Calculated properties

Mg₄Cu₃Ga [P4/mmm, No. 123] / HSE06 / formation energy -0.10 eV atom⁻¹
Ta₄Nb₂C₃ [P31m, No. 157] / HSE06 / formation energy -0.75 eV atom⁻¹
Li₂PtS₂ [Cmc2₁, No. 36] / PBEsol / formation energy -0.94 eV atom⁻¹
Ag2ZnGeSe4 [I-42m] / PBEsol / formation energy -0.26 eV atom⁻¹
Ti2Pt [I4/mmm] / LDA+SOC (remark: doubtful: it includes the strain energy of another functional's geometry) / formation energy -0.70 eV atom⁻¹
Ti₂Te₅Se [Pm, No. 6] / HSE06+D3(BJ) / formation energy -0.68 eV atom⁻¹
Mg2Pd2Ga [Immm] / optB88-vdW (remark: doubtful: it includes the strain energy of another functional's geometry) / formation energy -0.63 eV atom⁻¹
NiCuC₄N₄ [Cmcm, No. 63] / rVV10 / formation energy 0.32 eV atom⁻¹
Cd₂HgSSe₂ [P1, No. 1] / HSE06 / formation energy -0.61 eV atom⁻¹
Nb2Mo2VCr3C4 [I4mm] / r²SCAN / formation energy -0.20 eV atom⁻¹
TiFeMo [Imma] / LDA (remark: doubtful: it includes the strain energy of another functional's geometry) / formation energy -0.15 eV atom⁻¹
Cs2KRbSeS [I212121] / PET-MAD-S 1.6+D3(BJ) (machine-learned potential) / formation energy -1.28 eV atom⁻¹
Ni₂Al₃ [P6₃/mmc, No. 194] / rMS-RPBEl / formation energy -0.33 eV atom⁻¹ [lab value: Ni2Al3 (δ, P-3m1): formation enthalpy = -283 kJ/mol (298 K)]
Cs2MgI2Br2 [I4/mmm] / vdW-DF-C09 / formation energy -2.01 eV atom⁻¹
ScZrLiZn [P4mm] / TM (remark: doubtful: it includes the strain energy of another functional's geometry) / formation energy -0.02 eV atom⁻¹
YPd [Cmcm] / PET-MAD-S 1.6 (machine-learned potential) / formation energy -0.94 eV atom⁻¹ [lab value: YPd (phase not stated): formation enthalpy = -190 kJ/mol (298 K, high temperature calorimetry)]
SrAg₃Ga₂ [P6/mmm, No. 191] / MS1 / formation energy -0.31 eV atom⁻¹
Ti₃In [Pm3̄n, No. 223] / PBEsol / formation energy -0.18 eV atom⁻¹
InAu₂Bi [Pmmn, No. 59] / SevenNet-0 (machine-learned potential) (remark: doubtful: it relaxed to a cell whose proportions differ from the given one's by over 8%) / formation energy -0.14 eV atom⁻¹
Au₃NbSeS₂Te [Cm, No. 8] / r²SCAN / formation energy -0.40 eV atom⁻¹
Cu₂Ge [Fm3̄m, No. 225] / WC / formation energy 0.27 eV atom⁻¹
Ti₄Se₅ [I4/m, No. 87] / r²SCAN / formation energy -1.20 eV atom⁻¹
La₃Sn₂Ga [P3̄m1, No. 164] / PBEsol / formation energy -0.65 eV atom⁻¹
Sb₂S₂Te [R3m, No. 160] / LDA / formation energy -0.27 eV atom⁻¹
GaBAsSb [P3m1] / PBEsol / formation energy 0.23 eV atom⁻¹
NaNbF6 [Fm-3m] / r²SCAN / formation energy -3.38 eV atom⁻¹
YIn₂Ga₂ [I4/mmm, No. 139] / HSE06 / formation energy -0.15 eV atom⁻¹
Mg₃ZnO₄ [P4/mmm, No. 123] / PBEsol / formation energy -2.47 eV atom⁻¹
W₃VSi₂C₆ [P3m1, No. 156] / MACE-MPA-0 (machine-learned potential) / formation energy 0.19 eV atom⁻¹
Pb3GeO4 [I4mm] / PBEsol (remark: doubtful: it relaxed to a cell whose proportions differ from the given one's by over 8%) / formation energy -1.12 eV atom⁻¹
BaSnO2 [Pmmn] / HSE06 / formation energy -1.98 eV atom⁻¹
Sr2Mg2Pd2Sn3Ge [C2] / PET-OMat-S (machine-learned potential) / formation energy -0.57 eV atom⁻¹